First-principles data

When TiMoN (space group P4/mmm) is calculated with PET-OMat-S (machine-learned potential), the C44 is 76.38 GPa, the VRH Poisson's ratio is 0.348, the aggregate compressional wave velocity V_P is 7.005 km/s, the transverse acoustic velocity v_T in polycrystalline form is 3.378 km/s and the θ_D^el is 492.4 K. We ran GGA-PBEsol on V₃W₅ (space group P4/mmm) and found that its lowest zone-center optical phonon frequency (negative if imaginary) is 59.72 cm⁻¹, its phonon-limited basal-plane resistivity at room temperature is 4.278 uOhm cm, its phonon-limited resistivity along the c axis at room temperature is 5.275 uOhm cm, its λ_e-ph is 0.206 and its electron mean free path λ (300 K) is 18.70 nm.